DFT results

HSE06-D3(BJ)//r²SCAN+rVV10 predicts that the etch step (*O)2ZrF2 + HF(g) + H2O(g) → (*O)ZrF3···*OH + H2O(g) (HF adding across the Zr-O back bond, with H2O as the proton's relay; once the site has reacted with 1 HF; Zr in place of the reacting Si atom; the site also has a dative bond to *OH) on hydroxylated (101) face of α-cristobalite (SiO₂) bearing 4.9 Q³ silanols per nm² (1.63 nm² surface cell) (remark: r2SCAN+rVV10 missed its lab check on barriers; the product is barely a minimum) has a reverse activation energy relative to the adsorbed products of 0.05 eV.
RPBE//r²SCAN+rVV10 predicts that the reaction AsH2* + H* → AsH* + H2(g) (elimination from an adsorbed fragment; the group's H leaves with the other site's H) at two bonded surface atoms (Si-AsH2 and Si-H) on H-terminated Si(110) (except at the reaction site) (1.25 nm² supercell) (remark: not checked against measurements; a spin crossing wasn't calculated; the path's product lies well above the lowest) has a reverse activation energy relative to the adsorbed products of 0.10 eV.